CCSD(T) with measured sublimation enthalpies and rev-vdW-DF2's formation energy of the solid gives the reaction Ru(Me-amd)2(CO)2(g) + SiH4(g) → RuSi(s) + 2 CH3NCCH2(g) + 2 HCN(g) + 2 CO(g) + 5 H2(g) (Me-amd: N,N'-dimethylacetamidinate) a ΔH_r at 298 K of 5.60 eV.
ωB97M-V with measured sublimation enthalpies gives the reaction 1/2 [RhCl3]2(g) + 3/2 SiH4(g) → Rh(s) + 3/2 SiCl2(g) + 3 H2(g) (remark: this method missed its lab check) a ΔH_r at 298 K of -2.81 eV.
ωB97M-V with measured sublimation enthalpies predicts that the reaction Mo(N(CH3)2)4(g) + 8/3 AlH3(N(CH3)3)(g) → Mo(s) + 8/3 AlH2(N(CH3)2)(g) + 8/3 N(CH3)3(g) + HN(CH3)2(g) + 1/2 H2(g) + 1/6 N2(g) + 2/3 CH4(g) (remark: this method missed its lab check) has a ΔH_r at 298 K of -1.54 eV.
ωB97M(2) with measured sublimation enthalpies and rev-vdW-DF2's formation energy of the solid predicts that the reaction MoOCl4(g) + 4 SiHCl3(g) + 3 H2(g) → MoSi2(s) + SiCl4(g) + SiCl3OH(g) + 9 HCl(g) (remark: the same calculation in ωB97M-V missed its lab check) has a ΔH_r at 298 K of 0.86 eV.
CCSD(T) with measured sublimation enthalpies predicts that the reaction Ru(tmm)(CO)3(g) + 4 (CH3)2NNH2(g) → Ru(s) + 4 CH3NCH2(g) + 4 HCN(g) + 3 CO(g) + 7 H2(g) (tmm: trimethylenemethane) has a ΔH_r at 298 K of 5.96 eV.
ωB97M-V with measured sublimation enthalpies and rev-vdW-DF2's formation energy of the solid gives the reaction Cu(P(CH3)3)(acac)(g) + 3 Al(CH3)3(g) → CuAl2(s) + Al(acac)(CH3)2(g) + P(CH3)3(g) + 7/3 CH3CCH(g) + 35/6 H2(g) (acac: acetylacetonate) (remark: this method missed its lab check) a ΔH_r at 298 K of 3.56 eV.
ωB97M-V with measured sublimation enthalpies and rev-vdW-DF2's formation energy of the solid gives the reaction 3 Ir(CH2CHCH2)3(g) + 5 SiH3CH3(g) → Ir3Si5(s) + 9 CH3CHCH2(g) + 5/2 C2H4(g) + 11/2 H2(g) (remark: this method missed its lab check) a ΔH_r at 298 K of -7.27 eV.
ωB97M-V with measured sublimation enthalpies and rev-vdW-DF2's formation energy of the solid gives the reaction TiCl4(g) + 2 Si2H6(g) → TiSi2(s) + 2 SiCl2(g) + 6 H2(g) (remark: this method missed its lab check) a ΔH_r at 298 K of 1.00 eV.
ωB97M(2) with measured sublimation enthalpies and rev-vdW-DF2's formation energy of the solid predicts that the reaction TaCl5(g) + 9 SiH2I2(g) → TaSi2(s) + 9/2 SiI4(g) + 5/2 SiCl2(g) + 9 H2(g) (remark: the same calculation in ωB97M-V missed its lab check) has a ΔH_r at 298 K of 1.88 eV.
CCSD(T) with measured sublimation enthalpies and rev-vdW-DF2's formation energy of the solid predicts that the reaction Nb(CH3)3Cl2(g) + 3 SiH3CH3(g) → NbSi2(s) + SiCl2(g) + 3/2 H2(g) + 6 CH4(g) has a ΔH_r at 298 K of -4.50 eV.
ωB97M-V with measured sublimation enthalpies and rev-vdW-DF2's formation energy of the solid predicts that the reaction Ni(iPr-amd)2(g) + 4 SiH2I2(g) → NiSi2(s) + 2 CH3CH(CH3)NC(CH3)NC(CH3)CH3(g) + 2 SiI4(g) + 5 H2(g) (iPr-amd: N,N'-diisopropylacetamidinate) (remark: this method missed its lab check) has a ΔH_r at 298 K of -0.64 eV.
CCSD(T) with measured sublimation enthalpies predicts that the reaction IrH(PF3)4(g) + 2 O2(g) → Ir(s) + 4 POF3(g) + 1/2 H2(g) has a ΔH_r at 298 K of -9.96 eV.
ωB97M-V with measured sublimation enthalpies and rev-vdW-DF2's formation energy of the solid predicts that the reaction 2 Ni(acac)2(g) + SiCl4(g) + 4 H2(g) → Ni2Si(s) + 4 CH3C(O)CHCCH2(g) + 4 HCl(g) + 4 H2O(g) (acac: acetylacetonate) (remark: this method missed its lab check) has a ΔH_r at 298 K of 7.23 eV.
ωB97M(2) with measured sublimation enthalpies and rev-vdW-DF2's formation energy of the solid predicts that the reaction Ni(iPr-dad)2(g) + 3 Al(N(CH3)2)3(g) → NiAl3(s) + 3 HN(CH3)2(g) + 6 CH3CCH(g) + 10 HCN(g) + 31/2 H2(g) (iPr-dad: 1,4-diisopropyl-1,4-diazabutadiene) (remark: the same calculation in ωB97M-V missed its lab check) has a ΔH_r at 298 K of 28.67 eV.
ωB97M(2) with measured sublimation enthalpies and rev-vdW-DF2's formation energy of the solid gives the reaction Rh(C2H4)2Cp(g) + AlI3(g) + 1/2 H2(g) → RhAl(s) + CpH(g) + 2 C2H4(g) + 3/2 I2(g) (remark: the same calculation in ωB97M-V missed its lab check) a ΔH_r at 298 K of 1.49 eV.
ωB97M-V with measured sublimation enthalpies and rev-vdW-DF2's formation energy of the solid predicts that the reaction Ru(acac)2(CO)2(g) + 3/2 [Al(N(CH3)2)3]2(g) → RuAl(s) + 2 Al(N(CH3)2)2(acac)(g) + 5 CH3NCH2(g) + 2 CO(g) + 5/2 H2(g) (acac: acetylacetonate) (remark: this method missed its lab check) has a ΔH_r at 298 K of 5.64 eV.